Crystal; Space group; System; Theory; Result
rhombohedral NiTiCl6; R3; +3% equibiaxial strain in (0001), other strain components zero; rev-vdW-DF2; "largest on-site spin moment 1.402 μB; E_strained − E_unstrained 6.042 meV per atom; mean biaxial stress (tension positive) 1.805 GPa"
tetragonal KCuCrN2; P-4m2; -; PBE; largest on-site spin moment 1.998 μB